Calculated properties

* threefold vacancy in HfO2 at Δμ(O) = −3 eV: r²SCAN (Freysoldt) E_opt of the first trapped electron 2.95 eV, effective Hubbard U of the defect 0.561 eV, binding energy E_bind 0.000 eV